Computed values

Q: What does phonons at Γ and the response to a field (r2SCAN+rVV10) give for CdBeSe2 [I-42d] (temperature: 300, bands: hse06, carriers: holes, doping: 19)?
A: The static permittivity, as AMSET was given it is 9.3 and the polar phonon's effective energy is 29 meV.

Task: estimate the phonons at Γ and the response to a field (r2SCAN+rVV10) result for Cd4Te3S [Pmm2].
Answer: static permittivity, as AMSET was given it 10.5 and polar phonon's effective energy 24 meV